{"formula": "Li₂H₂OS", "sg": "#6", "xc": "SevenNet-l3i5+D3(BJ) (machine-learned potential)", "lowest optical phonon at the zone centre (negative if imaginary) [cm⁻¹]": -181.9}
{"formula": "h-WO₃", "sg": "#191", "xc": "DFT-PBEsol", "lowest optical phonon at the zone centre (negative if imaginary) [cm⁻¹]": -266.7, "mean electronic relative permittivity": 8.093, "expt.": "WO3 (P21/c): electronic permittivity 5 (300 K)"}